Simulation summary

| crystal | symmetry | functional | Sommerfeld coefficient γ [mJ/(mol K²)] |
|---|---|---|---|
| intermetallic NaAu$_4$In$_2$ | I4/mcm | PBEsol with the coupling to phonons | 7.34 |
| As1 Nb1 Si1 | P4/nmm | PBEsol with the coupling to phonons | 1.51 |
| hafnium gallium silicide (Hf$_4$GaSi) | P4/mcc | PBEsol with the coupling to phonons | 13.50 |
| Ti4CN3 | R-3m | PBEsol with the coupling to phonons | 10.06 |
| Zr2TiN3 | Immm | PBEsol with the coupling to phonons | 9.73 |
| C54 TiGe2 | Fddd | PBEsol with the coupling to phonons | 3.10 |
| lanthanum osmium silicide (La$_3$OsSi$_2$) | Pnma | PBEsol with the coupling to phonons | 28.55 |
| Ti3Al | P63/mmc | PBEsol with the coupling to phonons | 5.45 |
| Y3AsSe2 | Immm | PBEsol with the coupling to phonons | 7.79 |
| scandium zirconium nitride (Sc$_2$ZrN$_3$) | Immm | PBEsol with the coupling to phonons | 3.56 |
| Ag3SiS4 | I-42m | PBEsol with the coupling to phonons | 36.44 |
| La7Rh5 | Cm | PBEsol with the coupling to phonons | 33.39 |
| intermetallic ScTi$_2$Al$_5$ | P4/mmm | PBEsol with the coupling to phonons | 19.89 |
| PrIr3B2 | P6/mmm | PBEsol with the coupling to phonons | 10.25 |
| strontium palladium arsenide (Sr$_2$Pd$_4$As$_3$) | I$\bar{4}$m2 | PBEsol with the coupling to phonons | 11.95 |
| tetratin triphosphide (Sn$_4$P$_3$) | R$\bar{3}$m | PBEsol with the coupling to phonons | 6.40 |
| intermetallic Zr$_2$ZnIn$_3$ | Cmmm | PBEsol with the coupling to phonons | 8.11 |
| ScHfN2 | R-3m | PBEsol with the coupling to phonons | 2.91 |
| tantalum aluminum carbide (Ta$_2$Al$_4$C$_5$) | R$\bar{3}$m | PBEsol with the coupling to phonons | 5.79 |
| intermetallic Ba$_6$Pd$_2$Ag | P$\bar{3}$1m | PBEsol with the coupling to phonons | 14.57 |
| zirconium telluride (Zr$_2$Te$_3$) | R$\bar{3}$ | PBEsol with the coupling to phonons | 8.03 |
| yttrium ruthenium boride (YRuB$_2$) | Pnma | PBEsol with the coupling to phonons | 13.49 |